DFT-PBE predicts that half-Heusler NbFeSb has a lowest ω_opt(Γ) (< 0 if imaginary) of 200.6 cm-1.
vdW-DF gives Hf2VSe6 in P-3m1 (remark: doubtful) a near-Fermi-level density of states (DOS, window half-width ≈ 0.2 eV) of 0.535 states/eV per atom.
DFT-PBE predicts that HfTiI8 in P2, #3 (+0.5% uniaxial strain along [100]) (remark: doubtful) has a CBM effective mass of 2.32 m_e.
DFT-PBEsol predicts that NaLiNb2O6 in R3, #146 has a directional harmonic mean hole mass ⟨1/m_h*⟩⁻¹ of 2.610 m_e.
DFT-PBEsol gives pyrochlore Y2Hf2O7 in Fd-3m (-3% biaxial strain in the (001) plane) an E_strained − E_unstrained of 27.94 meV per atom and a mean biaxial stress (tension positive) of -11.88 GPa.
DFT (LDA) gives CoNiC2 in P4/mmm, #123 a computed band gap E_g of 0.00 eV.
DFT-r2SCAN predicts that KMgNiO6I in P312, #149 (+1.2% biaxial strain in the (0001) plane) has a computed band gap E_g of 2.45 eV.
DFT (LDA) predicts that RbTaO3 in Amm2, #38 (remark: doubtful: the cell is unstable against strain in DFT) has a bulk modulus of 192 GPa.